DFT results

[transition-state theory on r²SCAN+rVV10 (no better than guessing on published processes)] bare W(110) vs. amorphous Si3N4, NH2 and NH densities 4.3 and 4.3 nm⁻², initial uptake of Mo(C6H6)2 after the inhibitor acetic acid (100 Pa; a full layer wherever it stays), precursor partial pressure 10 Pa (remark: this method missed its lab check on sticking probabilities; first steps on ideal surfaces, not a film's selectivity; one patch of a glass that a learned potential made; the limits are for a further step that takes 1 s or no time; the slab has a lower form; this approach missed its lab check on selectivity; uptake on Si3N4 is rough; uptake on W(110) is rough): lower limit of log_10[R_uptake(W(110))/R_uptake(Si3N4)] at 150 °C = -21.7, upper end of the range of log10(rate on W(110) / rate on Si3N4) for uptake at 150 °C = -11.8